AuCo4Ti5 (space group P4/mmm)
functional: DFT-r2SCAN
NN Ti–Co separation: 2.56 angstrom
NN Ti–Au separation: 2.86 angstrom

Ir9CoW2 (space group P4/mmm)
functional: DFT-r2SCAN
NN W–Ir separation: 2.65 angstrom
closest Ir–Ir contact distance: 2.71 angstrom
NN Co–Ir separation: 2.72 angstrom

Ca3Ni (space group Pnma)
functional: DFT-r2SCAN
closest Ni–Ni contact distance: 2.36 angstrom
NN Ca–Ni separation: 2.88 angstrom

MgPdSn2 (space group Cmcm)
functional: DFT-r2SCAN
NN Pd–Sn separation: 2.79 angstrom
NN Mg–Pd separation: 2.87 angstrom

SnInMg4 (space group P4/mmm)
functional: DFT-r2SCAN
NN Mg–In separation: 2.93 angstrom
NN Mg–Sn separation: 2.94 angstrom

YPbTlBr6 (space group P-31c)
functional: r²SCAN+rVV10
NN Y–Br separation: 2.80 angstrom
NN Pb–Br separation: 3.02 angstrom
NN Tl–Br separation: 3.27 angstrom

AgAu4In (space group C2/m)
functional: DFT-r2SCAN
NN Ag–Au separation: 2.92 angstrom
NN Au–In separation: 2.92 angstrom

Mo2SmTlO8 (space group P4/nnc)
functional: DFT-r2SCAN
NN Mo–O separation: 1.77 angstrom
NN Sm–O separation: 2.42 angstrom
NN Tl–O separation: 3.01 angstrom

Ba4N2IBr (space group R-3m)
functional: r²SCAN+rVV10
NN Ba–N separation: 2.80 angstrom
NN Ba–Br separation: 3.43 angstrom
NN Ba–I separation: 3.62 angstrom

RuNb5 (space group P4/mmm)
functional: DFT-r2SCAN
NN Nb–Ru separation: 2.78 angstrom
closest Nb–Nb contact distance: 2.83 angstrom

C7H4CdN4O3 (space group P2_1/c)
functional: r²SCAN+rVV10
NN C–H separation: 1.08 angstrom
NN C–O separation: 1.24 angstrom
NN C–N separation: 1.30 angstrom
NN Cd–N separation: 2.20 angstrom

Sn2InCa2 (space group P4/mbm)
functional: DFT-r2SCAN
closest Sn–Sn contact distance: 2.89 angstrom
NN In–Sn separation: 3.03 angstrom
NN Ca–Sn separation: 3.22 angstrom

La4Sr3O9 (space group Cc)
functional: DFT-r2SCAN
NN La–O separation: 2.33 angstrom
NN Sr–O separation: 2.47 angstrom

Rh2MnNa2S6 (space group C2/m)
functional: DFT-r2SCAN
NN Mn–S separation: 2.36 angstrom
NN Rh–S separation: 2.38 angstrom
NN Na–S separation: 2.85 angstrom

HgPuO8Te2 (space group C2/m)
functional: r²SCAN+rVV10
NN Pu–O separation: 1.76 angstrom
NN Te–O separation: 1.88 angstrom
NN Hg–O separation: 2.05 angstrom

YTiPt6 (space group P4/mmm)
functional: DFT-r2SCAN
closest Pt–Pt contact distance: 2.74 angstrom
NN Ti–Pt separation: 2.74 angstrom
NN Y–Pt separation: 2.84 angstrom